compound, space group, functional, result
Ti3Co2Ga3 intermetallic, No. 189, r²SCAN+rVV10, cell volume per atom 14 Å3/atom
Ti5Rh4Al intermetallic, No. 123, LDA (VWN), mean density of states in a window of roughly ±0.2 eV centred on E_F 1.187 states/eV per atom